Calculated properties

Sb3Te4 (No. 166), under 4.5 GPa pressure by r²SCAN+D3(BJ) → computed band gap 0.00 eV
Cd5HgS3TeSe2 (No. 8), -1.6% biaxial strain parallel to (001) by HSE06 → lattice constant a 15.67 Å, lattice constant b 4.246 Å, lattice constant c 10.43 Å, density 5.676 g/cm³, mean distance to the nearest neighbour 2.588 Å, shortest distance from Hg to its first shell of neighbours 2.568 Å
CdMg2ZnS4 (No. 156), P3m1-type order, 20% pairs of dissimilar atoms by B3PW91 → computed band gap 3.37 eV
Cd4Pd2GaAl (P-6m2), -1.2% biaxial strain in the (0001) plane by r2SCAN (remark: doubtful) → energy relative to the unstrained cell 3.508 meV/atom
famatinite-type Cu3AsSe4, +0.5% biaxial strain parallel to (110) by WC → density of states within about 0.2 eV of the Fermi level 0.352 states/eV per atom
La6As2SbBi3 (No. 12), -2% biaxial strain parallel to (010) by PET-MAD-S 1.6 (machine-learned potential) → volume 33.0 Å³/atom
TiRuP2O8 (No. 38) by HSE06 → computed band gap 0.00 eV
Ti3As (Pm-3n) by PBEsol → energy of formation -0.56 eV/atom
RePd2Co (No. 139) by HSE06 → computed band gap 0.00 eV
CoAl7 (No. 225) by SevenNet-0 (machine-learned potential) → volume 14.9 Å³/atom
Cs2KYBr6 (No. 225), +1.2% biaxial strain parallel to (001) by HSE06 → volume 42.6 Å³/atom
Sr4Zr3O10 (No. 139), uniaxial strain ε = +2% along [110] by PBEsol → energy relative to the unstrained cell 3.239 meV/atom, uniaxial stress, positive in tension 3.716 GPa
B6As5Sb (No. 6), -3% biaxial strain parallel to (100) by r2SCAN → hole mass (harmonic mean over directions) 0.227 m_e, energy relative to the unstrained cell 29.68 meV/atom, mean in-plane stress, positive in tension -11.48 GPa
InGa3AsBi3 (Amm2) by MN15 (remark: doubtful: the k-mesh, or the interpolation on it, may be too coarse) → computed band gap 0.91 eV
MnFe2Pt9 (No. 123) by PBEsol+DMFT (remark: not the ground state) → largest lasting moment of a d shell in the paramagnet 4.034 μB, largest instantaneous moment of a d shell 4.131 μB
V2CrMn3 (No. 166) by HSE06 → lowest optical phonon at the zone centre (negative if imaginary) 165.6 cm⁻¹
FePSe (No. 14), uniaxial strain ε = -0.75% along [001] by r2SCAN (remark: doubtful: the gap is so narrow that the bands may be inverted) → mean electron mass 1.71 m_e
VGe2 (P6222), +3.6% biaxial strain in the (11-20) plane by PBEsol → density of states within about 0.2 eV of the Fermi level 0.699 states/eV per atom, energy relative to the unstrained cell 37.64 meV/atom, mean in-plane stress, positive in tension 10.84 GPa
Mo3Ag (Pm-3n), on the lattice of Mo3Ir by SCAN+rVV10 → density of states within about 0.2 eV of the Fermi level 0.707 states/eV per atom
Sn2ZrPbO6 (No. 99), under 2.5 GPa pressure by PBEsol (remark: doubtful) → hole mass (harmonic mean over directions) 0.706 m_e
ScAgCu4 (No. 216) by r2SCAN → density of states within about 0.2 eV of the Fermi level 0.604 states/eV per atom, shear modulus (Hill average) 46.57 GPa, Young's modulus (Hill average) 125.0 GPa, elastic constant C11 189.7 GPa, elastic constant C12 102.8 GPa, elastic constant C44 48.79 GPa
Rh6Pt (C2/m) by optB88-vdW → density of states within about 0.2 eV of the Fermi level 1.430 states/eV per atom
Cd3STe2 (No. 44), -3% biaxial strain parallel to (001) by r²SCAN+rVV10 → energy relative to the unstrained cell 7.990 meV/atom, mean in-plane stress, positive in tension -1.332 GPa
Ru9Al (No. 187) by MS1 → computed band gap 0.00 eV